Computed values

Al(CH₂CHCH₂)(C₂H₅)₂(ads) → Al(C₂H₅)₂(ads) + CH₂CHCH₂(ads) on NiAl(100) with Al termination by rev-vdW-DF2 -> d_TS(Al-C), breaking bond 2.71 Å, imaginary frequency of the transition state (magnitude, rigid slab) 32 cm⁻¹, q_Bader(ads) at the TS -2.23 e, E_ZPE(TS) − E_ZPE(IS) -0.01 eV